* chalcopyrite TlAgS2: HSE calculated electronic band gap 0.38 eV [observed: TlAgS2 (phase not stated): band gap 1.1 eV]
* TeSeO4 [#62]: HSE (remark: without LO-TO splitting) highest phonon wavenumber at q = 0 (without LO–TO splitting) 874 1/cm
* Ba5Sn3 [I4/mcm], (112) surface: r²SCAN surface energy γ 0.45 J/m^2
* Li5MgZnAs3 [Cm]: r²SCAN enthalpy of formation -0.78 eV atom⁻¹
* Na3Li2Cu3Ti4O12 [Cmcm]: r2SCAN+U εs 20.8
* Cs3CuSi4 [Pmmn]: HSE enthalpy of formation -0.09 eV atom⁻¹
* Li2Ge2TeSe2 [R-3m]: r2SCAN, of the electrons alone, at long wavelengths birefringence Δn 1.029, refractive index n 3.949
* Hg3AlSn2F9 [#12]: B3LYP (remark: without LO-TO splitting) highest phonon wavenumber at q = 0 (without LO–TO splitting) 553 1/cm